First-principles data

compound & space group & functional & result & experiment \\
\hline
LiCuSc$_2$S$_4$ & No. 121 & HSE12 & volume 21.9 Å³ per atom & - \\
LiCN & No. 59 & HSE & density 1.516 g/cm³; mean distance to the nearest neighbour 1.494 Å; lattice constant a 3.191 Å; lattice constant b 5.081 Å; lattice constant c 4.452 Å; mean distance from the Li site to its 8 nearest neighbours 2.457 Å & LiCN (Pnma): density 1.075 g/cm³ (298 K) \\